We ran DFT-HSE06 on a (110) film of MgSc3Ir2 (about 9 Å thick (on the ordered crystal's own axes), with Ni for the outermost Ir) (remark: doubtful: this k-mesh is coarse for a metal) and found that its WF is 3.58 eV.
When hexagonal Ni2SnSb(11-20) surface [P-6m2, No. 187] (7.8 Å thick film) is calculated with r2SCAN+rVV10, the WF is 4.79 eV.